When a Si dangling bond (backed by three Si, a centre of the Pb family) with added O near the interface of interface model 3 of SiO2 on Si(001) (located in Si, interface 1 at a distance of 0.9 Å) is calculated with TASK (remark: one site in one model; one charge is only metastable; a lower structure may be missing; the passivant also bonds to other atoms; includes a wider rearrangement of the stack; its rebonding leaves an atom further out short of a bond; the same calculation in HSE06 missed its lab check), the transition level above valence band of Si (+1/0) is -0.08 eV.
When a vacancy on the Si site near the interface of the HfO2/SiO2 layers on Si(110) (0.6 Å into the Si from interface 4, the lower (110) face of Si against SiO2, at a site bonded to 1 O + 3 Si) is calculated with HSE06 hybrid DFT (remark: one site in one model; one charge is only metastable; the defect moves or rebonds away from this site; includes a wider rearrangement of the stack; this method missed its lab check), the transition level above valence band of Si (0/-1) is 1.86 eV, the transition level below conduction band of Si (0/-1) is -0.73 eV, the transition level above valence band of amorphous HfO2 (0/-1) is 4.44 eV, the transition level below conduction band of amorphous HfO2 (0/-1) is 1.11 eV, the transition level above valence band of amorphous SiO2 (0/-1) is 5.45 eV and the transition level below conduction band of amorphous SiO2 (0/-1) is 2.02 eV.
We ran HISS on a Si vacancy defect near the (001) Si/Si2N2O interface (2.1 Å deep on the Si side of interface 2, 4 Si bonds at the site) (remark: one site in one model; the same calculation in HSE06 missed its lab check) and found that its transition level above valence band of Si (+1/0) is 0.50 eV and its transition level above valence band of Si (0/-1) is 1.36 eV.
We ran r2SCAN meta-GGA on interstitial H near the interface of Si3N4 on Si(001) (1.5 Å into the amorphous Si3N4 from interface 2, bonded to 1 N at charge +1, bonded to 1 Si at charge -1) (remark: one site in one model; one charge is only metastable; its depth differs with its charge; the same calculation in HSE06 missed its lab check) and found that its transition level above valence band of Si (+1/-1) is 1.07 eV.
When a vacancy on the Si site with added H near the HfO2/Si(001) interface (3.1 Å deep in Si, interface 1, top HfO2/Si(001) interface) is calculated with HSE06 hybrid DFT (remark: one site in one model; the passivant doesn't stay bonded at the defect; includes a wider rearrangement of the stack; the defect moves or rebonds away from this site; its depth differs with its charge; this method missed its lab check), the transition level above valence band of Si (+2/+1) is 0.72 eV, the transition level above valence band of Si (+2/0) is 0.82 eV and the transition level above valence band of Si (+1/-1) is 0.83 eV.
When an O vacancy near the interface of Hf0.5Zr0.5O2/SiO2 on the Si(001) substrate (1.1 Å into the amorphous Hf0.5Zr0.5O2 from interface 2, the first interface of SiO2 with Hf0.5Zr0.5O2, at a site bonded to 1 Hf + 2 Zr) is calculated with r2SCAN meta-GGA (remark: one site in one model; a metastable level in HSE06; the same calculation in HSE06 missed its lab check), the transition level above valence band of Si (+1/0) is 0.68 eV.
We ran TASK on an O vacancy near the interface of Si4O5N2 on Si(001) (4.7 Å into the amorphous Si4O5N2 from interface 1, at a site bonded to 2 Si) (remark: one site in one model; one charge is only metastable; the defect moves or rebonds away from this site; its rebonding leaves an atom further out short of a bond; not converged with the cell's size; the same calculation in HSE06 missed its lab check) and found that its transition level above valence band of Si (+2/+1) is -0.78 eV.
When an O vacancy near the interface of ZrO2/SiO2 on Si(001) (0.8 Å into the amorphous SiO2 from interface 3, the second interface of SiO2 with ZrO2, at a site bonded to 1 Si + 2 Zr) is calculated with TASK (remark: one site in one model; a metastable level in HSE06; a nearby site is lower; a lower state of another sort isn't counted; the same calculation in HSE06 missed its lab check), the transition level above valence band of Si (+1/0) is 0.11 eV.